Sc2BC2 [I4/mmm]; r2SCAN; electron–phonon coupling constant λ: 0.31; Σλ_ν/λ for the three lowest phonon branches (ν = 1–3): 21 %; SC transition temperature (Tc): 0.00 K; anisotropic Tc: 0.00 K; electronic specific heat coefficient γ including electron-phonon enhancement: 5.2 mJ/(K² mol of formula units); density of states at the Fermi level for both spins: 0.34 per eV per atom